orthorhombic SnGeO4 (space group Pnc2); PBE0@PBE; computed band gap 3.40 eV
NaLi5As2 (space group P3m1); LDA; elastic tensor component C13 10.67 GPa; elastic tensor component C33 73.95 GPa; elastic tensor component C44 21.55 GPa; VRH Poisson's ratio 0.192; longitudinal sound speed in the polycrystalline material 5.380 km s⁻¹; S-wave velocity of the polycrystalline material 3.324 km s⁻¹
cubic Cs2YAgF6 (space group Fm-3m), +3% biaxial strain in the (110) plane; PBE (remark: doubtful); hole conductivity effective mass (directional harmonic mean) 2.393 m₀
rhombohedral Li2TaNbO6 (space group R3), -2% uniaxial strain along [0001]; optB88-vdW (remark: doubtful); hole conductivity effective mass (directional harmonic mean) 2.411 m₀